{"compound": "(101)-oriented alpha-cristobalite SiO2 with 4.9 Q3 Si-OH surface sites per nm²", "system": "band of the antisymmetric Al-Cl stretch of Cl bonded to Al (mixed with the Al-O stretch of OH bonded to Al and Si; one mode per cell) at the reacting site after the step O-SiMe3* + AlCl3 → O-AlCl2* + SiMe3Cl (earlier: SiMe3(NMe2) binds at O-H and loses NMe2 as HNMe2), 1.6 nm² cell", "method": "rev-vdW-DF2", "remark": "not checked against measurements; the product may have lower forms; less sure, as it couples to atoms that were held", "infrared intensity I⊥ (per cell, field perpendicular to the surface plane) [km/mol]": 0.2}